First-principles data

We ran r2SCAN meta-GGA on rhombohedral BiAlO3 (remark: doubtful: it includes the strain energy of another functional's geometry) and found that its enthalpy of formation is -2.34 eV per atom.
When CaZn2Sb2 in Amm2 is calculated with optPBE-vdW (remark: doubtful: it includes the strain energy of another functional's geometry), the enthalpy of formation is -0.38 eV per atom.
When a film, in (001) orientation, of TaNb2 (approx. thickness 10 Å, V instead of the outermost Nb) is calculated with HSE06 hybrid DFT, the theoretical E_gap is 0.00 eV.
We ran DFT (PBEsol) on AuCrTe2 in R-3m (remark: without LO-TO splitting) and found that its ω_max(Γ) is 254 cm⁻¹.
We ran rMS-RPBEl on the neutral Ca vacancy (10-fold site) in anti-Ruddlesden–Popper Ca4Bi2O (supercell of 35 atoms) (remark: doubtful: the moment doesn't fit the electron count, so bands are partly filled on this k-mesh) and found that its net μ_spin per cell is 0.531 μB and its largest on-site spin moment is 0.038 μB.
When the (010) surface of YNiAl3 in Pnma (6.0 Å film) is calculated with rev-vdW-DF2, the average DOS within approximately ±0.2 eV of the Fermi level is 0.702 states/eV per atom.
We ran r2SCAN meta-GGA on the neutral As vacancy (site 4 of 6) in In8PAs6Sb in Cm (pure-element reservoirs, 32-atom supercell) (remark: doubtful) and found that its formation energy E_f is 2.49 eV.
We ran HSEsol+SOC on a film, in (100) orientation, of CaZn2AlSi (film thickness ca. 12 Å, Miller indices {100} in the underlying tetragonal lattice, Sr substitution at the outermost Ca positions) and found that its vacuum work function is 3.75 eV.
We ran r2SCAN+SOC on HfPt2 in I4/mmm and found that its theoretical E_gap is 0.00 eV.
When the (010) surface of Y7Pd2S2 in Imm2 (14.9 Å film) is calculated with HSE06 hybrid DFT, the average DOS within approximately ±0.2 eV of the Fermi level is 0.840 states/eV per atom.
When Ba6Se4S in C2/m is calculated with B3LYP (remark: doubtful: it includes the strain energy of another functional's geometry), the mixing energy relative to Ba6S5 and Ba6Se5 in the C2/m structure is 2.955 meV/atom.
We ran r2SCAN+SOC on Hf8AgAu7In8 in Fmm2 (pair in the close arrangement) (remark: doubtful: it includes the strain energy of another functional's geometry) and found that its binding energy E_b of the defect pair (negative for attraction) is -0.001 eV.
We ran GAM on Hg substituting for Au in Pd3AuZn4 in P4/mmm (1 in 4) (remark: doubtful: it includes the strain energy of another functional's geometry) and found that its energy of substitution is 0.97 eV.
We ran HSE06 hybrid DFT on the (11-20) surface of KCaSbI6 in P312 (film 15.7 angstroms in thickness) and found that its CBM depth below vacuum is 3.78 eV.
We ran OFR2 on Pt substituting for Al in Heusler MnFe2Al in Fm-3m (25% Pt) (remark: not the ground state) and found that its average DOS within approximately ±0.4 eV of the Fermi level is 1.292 states/eV per atom, its spin polarization P close to the Fermi level is 8.63 %, its net μ_spin per cell is 18.92 μB and its largest on-site spin moment is 1.850 μB.
When a Si-for-N substitution (6-fold site) in ZnWN2 in P63mc (25% Si-doped) is calculated with WC, the average DOS within approximately ±0.4 eV of the Fermi level is 0.345 states/eV per atom.